Calculated properties

Task: estimate the r²SCAN result for O<sub>6</sub>PbRuTe (space group P312) (at a pressure of 2.5 GPa) (remark: without LO-TO splitting).
Answer: top zone-centre optical mode 665 cm⁻¹

Q: What does Stillinger-Weber (force field) give for SeTeZn<sub>2</sub> (space group I-42d) (remark: without LO-TO splitting)?
A: The top zone-centre optical mode is 318 cm⁻¹.

Task: estimate the GGA-PBEsol result for AlIn<sub>3</sub>Se<sub>6</sub> (space group R3) (+1.5% biaxial (0001) strain at constant perpendicular cell length) (remark: without LO-TO splitting).
Answer: top zone-centre optical mode 247 cm⁻¹

Q: What does GGA-PBEsol give for Pt<sub>6</sub>TaW (space group P-6m2) (remark: without LO-TO splitting)?
A: The top zone-centre optical mode is 195 cm⁻¹.

Q: What does LC-ωPBE give for As<sub>2</sub>Na<sub>2</sub>Th (space group P-3m1) ((11-20)-plane biaxial strain: +1.2%) (remark: without LO-TO splitting)?
A: The top zone-centre optical mode is 202 cm⁻¹.

Q: What does r²SCAN give for B<sub>2</sub>NP (space group P-4m2) (at a pressure of 6 GPa) (remark: without LO-TO splitting)?
A: The top zone-centre optical mode is 1010 cm⁻¹.

Q: What does PET-MAD-S 1.6 (machine-learned potential) give for Al<sub>6</sub>As<sub>2</sub>P<sub>3</sub>Sb (space group P-4m2) (remark: without LO-TO splitting)?
A: The top zone-centre optical mode is 453 cm⁻¹.

Q: What does LDA give for CuHfZr<sub>2</sub> (space group P4/mmm) (+1.6% biaxial (001) strain at constant perpendicular cell length) (remark: without LO-TO splitting)?
A: The top zone-centre optical mode is 175 cm⁻¹.

Task: estimate the r²SCAN result for HgMg<sub>2</sub>Te<sub>5</sub>Zn<sub>2</sub> (space group R3m) (shear strain of +6.75% between the [0001] and [11-20] directions) (remark: without LO-TO splitting).
Answer: top zone-centre optical mode 281 cm⁻¹

Task: estimate the GGA-PBEsol result for Cd<sub>2</sub>HgS<sub>4</sub>Zn (space group Pmm2) (remark: without LO-TO splitting).
Answer: top zone-centre optical mode 307 cm⁻¹

Q: What does r²SCAN give for CNb<sub>2</sub>Pb (space group P6<sub>3</sub>/mmc) (fixed Nb<sub>2</sub>GaC cell) (remark: without LO-TO splitting)?
A: The top zone-centre optical mode is 719 cm⁻¹.

Task: estimate the r²SCAN result for CuIn<sub>4</sub>Ni<sub>3</sub> (space group Im-3m) (remark: without LO-TO splitting).
Answer: top zone-centre optical mode 198 cm⁻¹